K2PtSbAs (P21); r2SCAN; formation energy -0.6 eV per atom
MgNiFeO4 (C2/m); r2SCAN+U; formation energy -1.8 eV per atom